DFT results

Q: What does hybrid DFT (HSE06) give for NbBaS$_3$ in Pm$\bar{3}$m, no. 221 (+0.5% biaxial strain in the (001) plane)?
A: The density of states within about 0.2 eV of the Fermi level is 0.231 states/eV per atom, the energy relative to the unstrained cell is 0.711 meV/atom and the mean in-plane stress, positive in tension is 0.978 GPa.

Q: What does HSE06+BSE give for C3H5N9 in P-1 (+2% biaxial strain in the (001) plane)?
A: The binding energy of the lowest direct exciton is 1.705 eV, the energy of the lowest bright exciton is 3.603 eV and the refractive index at 589 nm with excitons is 1.764.

Task: estimate the DFT (PBEsol) result for TlPd$_2$La$_2$ in P4/mbm, no. 127 (at 1.5 GPa).
Answer: volume 24 Å³ per atom

Task: estimate the sX-LDA result for AlB$_2$N$_3$ in P6$_3$mc, no. 186.
Answer: calculated band gap 5.0 eV